{"formula": "Sc4Cu3Ag3", "sg": "No. 38", "xc": "MACE-MPA-0 (machine-learned potential)", "bulk modulus [GPa]": 82}
{"formula": "SnZrBr6", "sg": "No. 148", "xc": "PBEsol", "bulk modulus [GPa]": 17}
{"formula": "Zr2Au2AlGa", "sg": "P-4m2", "xc": "PBEsol", "bulk modulus [GPa]": 129}
{"formula": "Sc3Hf5P8", "sg": "R-3m", "xc": "PBEsol", "bulk modulus [GPa]": 134}
{"formula": "Ti4C3O", "sg": "No. 221", "xc": "MACE-MPA-0 (machine-learned potential)", "bulk modulus [GPa]": 292}
{"formula": "Sc2Ir3Zn", "sg": "No. 164", "xc": "PBEsol", "bulk modulus [GPa]": 194}
{"formula": "Co3PdNi", "sg": "No. 63", "xc": "EAM (force field)", "bulk modulus [GPa]": 170}
{"formula": "Ba2Ca2P2O", "sg": "I4/mmm", "xc": "r2SCAN", "bulk modulus [GPa]": 53}
{"formula": "Y5TeSe5", "sg": "No. 12", "xc": "PBEsol", "bulk modulus [GPa]": 65}
{"formula": "Ga4AlPSb4", "sg": "R3m", "xc": "PBEsol", "bulk modulus [GPa]": 56}
{"formula": "Sr4PSbICl", "sg": "No. 10", "xc": "PBEsol", "bulk modulus [GPa]": 28}
{"formula": "TiNiGe half-Heusler", "xc": "HSE06", "bulk modulus [GPa]": 164}